Calculated properties

HSE06 predicts that Cl replacing O (Cl_O) in delafossite AgInO2 (R-3m) has a trap level E_t − E_v (1+/0) of 1.56 eV and a donor ionization energy (1+/0) of 0.06 eV.